α-cristobalite SiO2(101) with 4.9 single silanols per nm², etch step (*O)3Si(OCH3) + HF(g) + H2O(g) → (*O)2SiF(OCH3) + *OH + H2O(g) (HF breaking the Si-O back bond, with H2O as the proton's relay), 1.63 nm² cell
functional: rev-vdW-DF2//r2SCAN+rVV10
remark: not checked against measurements
combined adsorption energy E_ads of both molecules in the pre-reaction complex (negative if favourable): -1.33 eV
relative energy of the separated products (separated reactants = 0): 0.40 eV
reaction energy from separated reactants to separated products at the most favorable site found: -0.42 eV